{"formula": "sphalerite ZnSe", "case": "As atom occupying a Zn lattice site (AsZn)", "xc": "DD-RSH-CAM", "zero phonon line (hole capture at charge 0) [eV]": 1.99, "relaxation energy (hole capture at charge 0) [eV]": 0.82, "mean phonon energy (hole capture at charge 0) [meV]": 13, "lower bound on the Huang Rhys factor (hole capture at charge 0)": 61.6, "classical barrier to nonradiative capture (hole capture at charge 0) [eV]": 0.42, "emission peak if radiative (hole capture at charge 0) [eV]": 1.17}
{"formula": "1,3-CHD(ads) on Ru(10-11)", "case": "chd: 1,3-cyclohexadiene", "xc": "RPBE//rev-vdW-DF2", "remark": "the same calculation in rev-vdW-DF2 missed its lab check; some starts fell apart, so it may be short-lived", "adsorption energy (negative if bound) [eV]": -0.89, "formation energy (against CH4(g) and H2(g)) [eV]": 6.37}
{"formula": "the aqueous cleavage of the Si-O bond of SiF3-OGe(OH)3 (a cluster model of SiGe's oxide) by water (helped by H3PO4)", "case": "3 further explicit waters, etchant at 1 mol/L, associative path", "xc": "PBE0-D3(BJ)/SMD//B3LYP-D4", "remark": "this method missed its lab check", "Gibbs energy of the third intermediate relative to the separated reactants (adduct, 25 °C) [kJ/mol]": 23.4, "Gibbs energy of the fourth transition state relative to the separated reactants (H transfer, 25 °C) [kJ/mol]": 26.9, "Gibbs energy of the fourth intermediate relative to the separated reactants (adduct, 25 °C) [kJ/mol]": 15.8, "Gibbs energy of the fifth intermediate relative to the separated reactants (adduct, 25 °C) [kJ/mol]": 27.9, "Gibbs energy of the product complex relative to the separated reactants (25 °C) [kJ/mol]": 26.4}
{"formula": "bare TiN(100)", "case": "reaction triazole → C2H3N3* (with its ring open; triazole = 1,2,4-triazole), 1.16 nm² cell", "xc": "RPBE//r2SCAN+rVV10", "remark": "r2SCAN+rVV10 missed its lab check on barriers; its electronic state is in doubt", "activation barrier (from the adsorbed state) [eV]": 1.52}
{"formula": "amorphous In-Ga-Zn-O (In:Ga:Zn = 2:2:1)", "case": "O atom (bonded to 1 In, 1 Ga and 2 Zn; 3.01 Å from the defect) at interstitial H (charge -1; as H on metal; nearest metals Zn at 1.6 Å, In at 2.3 Å, In at 2.6 Å, Ga at 3.4 Å and In at 3.6 Å)", "xc": "HSE06 on r2SCAN geometries", "remark": "such values missed their lab check; a learned potential made the glass; usually not the lowest form at this charge", "quadrupole coupling C_Q of ¹⁷O [MHz]": 2.36}
{"formula": "Br-covered Ge(100) at 3.1 Br atoms/nm², starting from the clean p(2×2) buckled-dimer surface", "case": "removal of one surface atom as GeBr2(g), 1.28 nm² surface cell", "xc": "r2SCAN+rVV10", "remark": "not checked against measurements; an upper bound", "removal energy (at the easiest site found, with any ligands taken from the surface) [eV]": 3.84}
{"formula": "Rh on Pt's site in free-standing monolayer 1T-PtSe2", "xc": "DFT-HSE06", "most stable charge with Fermi level in mid gap [e]": -1, "highest stable charge [e]": 0.00, "lowest stable charge [e]": -1}
{"formula": "ZrO2 + 9.38 at.% Ge (cation basis), orthorhombic Pbca, antipolar", "case": "cell and ions relaxed to zero stress, single Zr29Ge3O64 SQS cell", "xc": "HSE06 on r2SCAN+rVV10 geometries", "remark": "not checked against measurements; the polar phase is strongly distorted", "highest filled level relative to the polar Pca21 phase's (aligned at the anions) [eV]": 0.19, "lowest empty level relative to the polar Pca21 phase's (aligned at the anions) [eV]": -0.46}